Simulation summary

Pt2CoCr (100) (No. 139) (film thickness 3.7 Å) was studied in optPBE-vdW (remark: not the ground state), where its average DOS within approximately ±0.2 eV of the Fermi level equals 1.867 states/eV per atom, its spin polarisation in the vicinity of the Fermi level equals -4.48 % and its maximum spin magnetic moment on a single atom equals 3.135 μB.
CoIr2 (001) (No. 12) (film thickness 12.0 Å) was studied in HSE06 hybrid DFT, where its average DOS within approximately ±0.2 eV of the Fermi level equals 0.561 states/eV per atom, its spin polarisation in the vicinity of the Fermi level equals -7.18 % and its maximum spin magnetic moment on a single atom equals 2.446 μB.